Calculated properties

We ran hybrid DFT (HSE06) on the V<sub>O</sub>–Sr<sub>Hf</sub> pair in baddeleyite-type HfO<sub>2</sub> (lowest formation energy configuration for each q) (remark: the supercell may bias an open shell's anisotropy; not checked against measurements) and found that its transition level above the valence band top at a hydrostatic volume change of -1.5% (0/-1) is 4.367 eV, its transition level above the valence band top at a hydrostatic volume change of +1.5% (0/-1) is 4.374 eV, its transition level above the valence band top at -2% biaxial strain in the (001) plane (0/-1) is 4.476 eV, its transition level above the valence band top at +2% biaxial strain in the (001) plane (0/-1) is 4.327 eV, its transition level above the valence band top at -1% strain under uniaxial stress along [100] (0/-1) is 4.401 eV and its transition level above the valence band top at +1% strain under uniaxial stress along [100] (0/-1) is 4.329 eV. When an N vacancy with added 2 H near the interface of Al2O3 on GaN(0001) (1.5 Å into the GaN from interface 1, the Ga face, (0001), of GaN against Al2O3) is calculated with DFT (r2SCAN) (remark: one site in one model; the passivant doesn't stay bonded at the defect; the defect moves or rebonds away from this site; its depth differs with its charge; this method missed its lab check), the O-H bond length (charge state +3) is 0.969 Å, the harmonic O-H stretch wavenumber (charge state +3) is 3700 cm-1, the anharmonic O-H stretch wavenumber (charge state +3) is 3527 cm-1, the harmonic O-D stretch wavenumber (charge state +3) is 2694 cm-1 and the anharmonic O-D stretch wavenumber (charge state +3) is 2601 cm-1. When the etch step (*O)SiF3 + HF(g) + NH3(g) → *OH + NH3(g) + SiF4(g) (HF breaking the last Si-O back bond, with NH3 as the proton's relay; once the site has reacted with 2 HF) on a-SiO<sub>2</sub> slab carrying 1.4 free OH per nm² of surface (at the Si atom initially coordinated to three F at 1.56, 1.57 and 1.58 Å and one O at 1.59 Å, breaking the 1.59 Å bond, 1.45 nm² supercell) is calculated with r2SCAN+rVV10 (remark: not checked against measurements; one patch of a glass that a learned potential made; one site of one small amorphous model; the surface is metastable, as it has a lower form), the co-adsorption energy of both molecules before reaction (negative if bound) is -1.64 eV and the reaction energy (from the separated reactants to the separated products) is 0.04 eV. When the point defect As<sub>i</sub> in tetragonal ZrSiO<sub>4</sub> (space group I4<sub>1</sub>/amd) is calculated with G0W0 from r2SCAN + r2SCAN relaxation energies (remark: a lower state may be missing; an unsure finite-size correction; the host's gap may be too narrow; the guest may have taken a host atom's site; not converged with the cell's size; not checked against measurements), the transition level above valence band (+3/+1) is 3.97 eV. When the B<sub>Si</sub>–B<sub>Si</sub> pair in sinoite (Si<sub>2</sub>N<sub>2</sub>O) (charge -1, spin 1/2, about C1 symmetry, nucleus: O with 2 Si at 1.62 to 1.63 Å, 2.82 Å from the atom with the most spin) is calculated with r2SCAN on HSE06 geometries, the quadrupole coupling eQVzz/h of ¹⁷O is -5.25 MHz and the net spin on the atom (in its Voronoi cell) is 0.018 electrons. We ran ωB97X-D3(BJ) on the gas-phase In(C<sub>2</sub>H<sub>5</sub>)<sub>2</sub>(CH<sub>3</sub>) + Zn(C<sub>2</sub>H<sub>5</sub>)<sub>2</sub> ligand-exchange product complex before dissociation into In(C<sub>2</sub>H<sub>5</sub>)<sub>3</sub> and Zn(C<sub>2</sub>H<sub>5</sub>)(CH<sub>3</sub>) (multiplicity = 1) and found that its In-C distance (bond that the reaction breaks) is 2.75 Å, its In-C Mayer bond order (bond that the reaction breaks) is 0.12, its Zn-C distance (bond that the reaction breaks) is 3.08 Å, its Zn-C Mayer bond order (bond that the reaction breaks) is 0.05, its In-C distance (bond that the reaction forms) is 2.18 Å and its In-C Mayer bond order (bond that the reaction forms) is 0.96. We ran HSE06 on r2SCAN geometries on an O atom (bonded to 1 In and 2 Ga at 1.87 to 2.18 Å) in amorphous InGaO_x (In/Ga = 1/2) (quenched sample no. 5, free of defects) (remark: such values missed their lab check; a learned potential made the glass) and found that its quadrupole coupling C_Q of ¹⁷O is 5.11 MHz. We ran r2SCAN on HSE06 geometries on the F<sub>i</sub>–Ti<sub>Si</sub> pair in 4H-SiC (polytype 4H, quasicubic (k) Si lattice site, defect charge 0, total spin 1/2, point group ≈ Cs) (remark: this charge is never the stable one) and found that its net spin on all the C atoms is 0.19 electrons, its net spin on all the F atoms is 0.01 electrons, its net spin on all the Si atoms is 0.21 electrons and its net spin on all the Ti atoms is 0.58 electrons. When an O atom (neighbours Ga at 1.81 Å (which has 4 O), Zn at 1.92 Å (4 O), Ga at 1.97 Å (3 O); 3.49 Å from the defect) at an O vacancy with one H 3.1 Å away (charge -1; as H on metal; the missing O was bonded to 3 Ga; the metals nearest to the vacant site are Ga at 1.6 Å, Ga at 2.3 Å, Ga at 2.6 Å, Ga at 3.0 Å and Zn at 3.2 Å) in a-In–Ga–Zn–O with cation ratio In:Ga:Zn = 1:4:1 is calculated with LAK ΔSCF on r2SCAN geometries (remark: not checked against measurements; a learned potential made the glass; it may ionize in a larger cell; metals trap two of the electrons, and in HSE06 such forms are almost never as stable as charge +1; includes a lasting rearrangement of the glass; without the cell's charged background, about 0.2 eV higher per unit of positive charge), the core-level O 1s binding-energy shift (relative to its element's mean in the defect-free film) is -0.34 eV. We ran PBEsol on HSE06 geometries on the N<sub>O</sub>–Cl<sub>O</sub> pair in monoclinic ZrO<sub>2</sub> (space group P2<sub>1</sub>/c) (charge +3, spin 1/2, on the O site with 3 Zr at a mean 2.09 Å and the O site with 3 Zr at a mean 2.09 Å, about C1 symmetry, nucleus: Zr with 7 O at 2.03 to 2.28 Å, 3.1 Å from the atom with the most spin) and found that its quadrupole coupling eQVzz/h of ⁹¹Zr is -27.4 MHz and its net spin on the atom (in its Voronoi cell) is 0.014 electrons. We ran RPBE + harmonic transition-state theory on rescaled rev-vdW-DF2 geometries and vibrations on outward H diffusion at the N-terminated (10-11) surface of ε-TaN (1.2 H/nm², subsurface (≤ 2.15 Å deep) → surface, most stable site of each, w/o tunneling) (remark: not checked against measurements) and found that its log10 of the rate constant in s⁻¹ (200 °C) is 13.0, its log10 of the rate constant in s⁻¹ (300 °C) is 13.1 and its log10 of the rate constant in s⁻¹ (400 °C) is 13.1. When hexagonal ZnO (space group P6<sub>3</sub>mc) (wurtzite phase, (10-10) biaxial tension, equal in-plane strains, zero stress normal to the plane) is calculated with DFT (r2SCAN), the biaxial modulus (at small strain) is 190 GPa. We ran r2SCAN+rVV10 on rev-vdW-DF2 geometries on an ordered monolayer of the carboxylic acid C7H6O2 (R-COOH → RCOO* + H*, R = phenyl, H* on a surface anion) on bare GaN(10-10) (3.04 molecules per nm², 1 per cell) (remark: this kind of calculation missed its lab check; such changes were mostly too negative) and found that its change in work function on coating (the step in the vacuum level, with no band bending) is -1.40 eV. When the recoil ejection of O from the surface of reconstructed amorphous Al<sub>2</sub>O<sub>3</sub> with F (outward normal impulse on the oxygen atom, bound to the surface via 3 aluminum neighbors and recessed 1.41 Å from the highest atom, 1.11 nm² simulation cell at 0 K) is calculated with PBEsol on r2SCAN geometries (remark: not checked against measurements; a learned potential made the glass), the frozen-atom removal energy (to take neutral O far away with every atom frozen) is 10.06 eV. When a single Zr adatom at a close-packed step of fcc Co(100) is calculated with transition-state theory on RPBE (remark: the same calculation in r2SCAN+rVV10 missed its lab check on barriers; only a scale, as the barrier is under 3 kT), the rate per path of hopping along the step's foot (400 °C) is 1e+11 s⁻¹. We ran PBEsol with a finer k-mesh on r2SCAN+rVV10 geometries on a short-circuited metal-insulator-metal stack (metal: Mo(110), insulator: wurtzite Al<sub>0.67</sub>Sc<sub>0.33</sub>N(0001)) (8 cation planes thick, ordered alloy with zigzag chains of the rarer cation, bcc Mo strained to fit the film, abrupt single-domain model, with Ru in place of the metal of the electrode's first plane at its top interface, at the bottom electrode) (remark: the same calculation in r2SCAN+rVV10 missed its lab check; an electrode reconstructed; includes any change in the interface's bonding) and found that its change in the electron barrier on polarization switching (pointing away from the electrode minus toward it) is -0.26 eV. When an O atom (bonded to 4 In; 3.10 Å from the defect) at interstitial H (charge -1; as a hydroxyl; nearest metals In at 2.5 Å, In at 2.7 Å, In at 2.9 Å, In at 2.9 Å and In at 3.1 Å) in In<sub>2</sub>O<sub>3</sub> (amorphous) is calculated with DFT (r2SCAN) (remark: not checked against measurements; a learned potential made the glass; the structure isn't a minimum in HSE06; it may ionize in a larger cell; metals trap two of the electrons, and in HSE06 such forms are almost never as stable as charge +1; without the cell's charged background, about 0.2 eV higher per unit of positive charge; with the core hole its sign may differ), the initial-state O 1s binding-energy shift (relative to its element's mean in the defect-free film) is -0.16 eV and the initial-state O 1s binding-energy shift (relative to the same atom without the defect) is -0.43 eV. We ran RPBE//rev-vdW-DF2 on the elementary step CH<sub>2</sub>CHCH* + O* → CHCHCH* + OH* on Ir(100) and found that its activation barrier from the separately adsorbed reactants is 1.05 eV. When cation-codoped polar orthorhombic HfO<sub>2</sub> containing La (6.25% of cation sites) and Ta (6.25% of cation sites) (epitaxially strained to the (001) plane of the polar phase at -2% biaxial strain, in its own lowest-energy orientation, single Hf<sub>28</sub>La<sub>2</sub>Ta<sub>2</sub>O<sub>64</sub> SQS) is calculated with HSE06 on r2SCAN+rVV10 geometries (remark: not checked against measurements), the calculated band gap (counting any defect levels) is 5.28 eV. We ran PW6B95-D3(BJ)//ωB97X-D3(BJ) on the protolytic elimination of H<sub>2</sub> from SiH<sub>2</sub>FN(CH<sub>3</sub>)<sub>2</sub> + HF to form SiHF<sub>2</sub>N(CH<sub>3</sub>)<sub>2</sub> in the gas phase (remark: the same calculation in ωB97M-V missed its lab check on activation energies) and found that its activation enthalpy at 298 K (from separated reactants, singlet path) is 94.7 kJ/mol. We ran r2SCAN on HSE06 geometries on the point defect Fe<sub>C</sub> in diamond (C) (charge -1, spin 1/2, about C3v symmetry, nucleus: C with 3 C at 1.49 to 1.52 Å and 1 Fe at 1.75 Å, 1.75 Å from the atom with the most spin, mean of 3 alike) and found that its net spin on the atom (in its Voronoi cell) is 0.009 electrons. We ran binary-encounter-Bethe (BEB) theory on G0W0 levels//ωB97X-D3(BJ) on gaseous SiF3Cl (name: chlorotrifluorosilane) (remark: not checked against measurements) and found that its total electron-impact ionization cross section at 200 eV is 7.30 Å², its total electron-impact ionization cross section at 500 eV is 4.64 Å² and its total electron-impact ionization cross section at 1000 eV is 2.91 Å². We ran ωB97M-V/SMD//B3LYP-D4 with no outer waters on [WO(C<sub>2</sub>HO<sub>4</sub>)(C<sub>2</sub>O<sub>4</sub>)<sub>2</sub>(H<sub>2</sub>O)]⁻(aq) (pentagonal bipyramidal, singlet, ligand bound by 5 carboxyl O, protonated at carboxyl O; ligand, in any protonation state: oxalate) and found that its lowest Wiberg bond order from W to the ligand's carboxyl O is 0.37, its highest Wiberg bond order from W to the ligand's carboxyl O is 0.59, its Wiberg bond order from W to oxo is 1.93 and its Wiberg bond order from W to water is 0.41. When the O atom (of those within 4 Å) whose 1s level changes most at an O vacancy (charge +2) in a-In–Ga–Zn–O with cation ratio In:Ga:Zn = 5:1:3 is calculated with HSE06 ΔSCF on r2SCAN geometries (remark: not checked against measurements; a learned potential made the glass; some sites aren't minima in HSE06; some sites include a lasting rearrangement of the glass), the scatter (1σ) of the core-level O 1s binding-energy shift (over 27 sites) is 0.42 eV.